r2SCAN ΔSCF on r2SCAN+rVV10 geometries gives a surface O atom (bonded to 3 Zr, and to Zn of the adsorbate; 1.9 Å below the adsorbate-free surface's top heavy atom) beside the adsorbed product of the step O-H* + ZnEt2 → O-ZnEt* + C2H6 on hydroxylated m-ZrO2(-111) with 2.3 terminal OH, 2.3 bridging OH and 2.3 H2O per nm² (at a coverage of 0.75/nm²) (remark: its lab check passed, but had no case like this; the product may have lower forms) an O 1s binding energy (referenced to the vacuum level of the adsorbate-free surface, calibrated to one measured line) of 534.37 eV, an E_B(O 1s) − E_B(substrate O 1s) of -0.13 eV, an initial-state O 1s chemical shift referenced to the substrate signal of -0.25 eV and a final-state contribution to the O 1s core-level shift relative to the substrate peak of 0.12 eV.
PBEsol ΔSCF on r2SCAN+rVV10 geometries predicts that a surface O atom (bonded to Hf, and to Si of the adsorbate; 0.4 Å above the adsorbate-free surface's top heavy atom) beside reacted SiH(NMe2)3 (split into C4H13N2Si (on Hf and O) and C2H6N (on Hf)) on pristine monoclinic HfO2(001) (at a coverage of 0.95/nm²) (remark: its lab check passed, but had no case like this; the surface is metastable, as it has a lower form; other products may be lower) has an O 1s binding energy (referenced to the vacuum level of the adsorbate-free surface, calibrated to one measured line) of 536.34 eV and an E_B(O 1s) − E_B(substrate O 1s) of 0.16 eV.
HSE06 ΔSCF on r2SCAN+rVV10 geometries gives an O atom (in GeH3O3; bonded to O and Ge) of the adsorbed product of the step O-GeH3* + O3 → O-GeH2(OOOH)* (earlier: Ge2H6 binds at O-H and loses GeH3 as GeH4; GeH3 = germyl) on (101) face of alpha-cristobalite SiO2 carrying 4.9 hydroxyls per square nanometre as single silanols (at a coverage of 0.61/nm²) (remark: its lab check passed, but had no case like this; the product may have lower forms) an O 1s binding energy (referenced to the vacuum level of the adsorbate-free surface, calibrated to one measured line) of 538.76 eV and an E_B(O 1s) − E_B(substrate O 1s) of 0.81 eV.
HSE06 ΔSCF on r2SCAN+rVV10 geometries predicts that a surface O atom (bonded to H and 3 Ta; 2.5 Å below the adsorbate-free surface's top heavy atom) beside intact adsorbed pyridine on Ta2O5 (amorphous, 4.7 surface OH per nm²) (at a coverage of 0.79/nm²) (remark: its lab check passed, but had no case like this; one small patch, and a learned potential made the glass; the surface is metastable, as it has a lower form) has an O 1s binding energy (referenced to the vacuum level of the adsorbate-free surface, calibrated to one measured line) of 536.98 eV and an E_B(O 1s) − E_B(substrate O 1s) of 1.66 eV.
HSE06 ΔSCF on r2SCAN+rVV10 geometries predicts that a surface O atom (bonded to 4 La; 0.8 Å below the adsorbate-free surface's top heavy atom) beside intact adsorbed acetic acid on unfunctionalized (0001) face of hexagonal La2O3 (at a coverage of 0.83/nm²) (remark: its lab check passed, but had no case like this; at best metastable, as a reacted form is lower; a little less sure, as it converged slowly) has an O 1s binding energy (referenced to the vacuum level of the adsorbate-free surface, calibrated to one measured line) of 533.01 eV.
HSE06 ΔSCF on r2SCAN+rVV10 geometries predicts that a surface O atom (bonded to H and Ga, and to Zr of the adsorbate; 0.3 Å below the adsorbate-free surface's top heavy atom) beside the adsorbed product of the step O-H* + Zr(NMe2)4 → O-Zr(NMe2)3* + HNMe2 on hydroxylated β-Ga2O3(010), with 5.8 terminal OH and 5.8 bridging OH per nm² (coverage 0.73 per nm²) (remark: its lab check passed, but had no case like this; the product may have lower forms) has an O 1s binding energy (referenced to the vacuum level of the adsorbate-free surface, calibrated to one measured line) of 537.09 eV and an E_B(O 1s) − E_B(substrate O 1s) of 1.34 eV.
PBEsol ΔSCF on r2SCAN+rVV10 geometries gives a surface O atom (bonded to Ga and In, and to Ga of the adsorbate; 0.4 Å below the adsorbate-free surface's top heavy atom; one of 2 alike) beside the adsorbed product of the step O-H* + O-GaMe2* → (O)2GaMe* + CH4 (earlier: GaMe3 binds at O-H and loses Me as CH4) on InGaZnO4 (amorphous, 6.9 surface OH per nm²) (at a coverage of 0.86/nm²) (remark: its lab check passed, but had no case like this; one small patch, and a learned potential made the glass; the surface is metastable, as it has a lower form; the product may have lower forms) an O 1s binding energy (referenced to the vacuum level of the adsorbate-free surface, calibrated to one measured line) of 535.39 eV and an E_B(O 1s) − E_B(substrate O 1s) of 0.74 eV.
HSE06 ΔSCF on r2SCAN+rVV10 geometries gives an O atom (in OH; bonded to H, and to Si of the surface; donating an H bond to N) of reacted O3 (split into OH (with H from the slab, on Si), O (on Si) and O (on N)) on β-Si3N4(0001) with 6.0 Si-H and 6.0 NH per nm² (at a coverage of 0.67/nm²) (remark: its lab check passed, but had no case like this; other products may be lower) an O 1s binding energy (referenced to the vacuum level of the adsorbate-free surface, calibrated to one measured line) of 536.50 eV.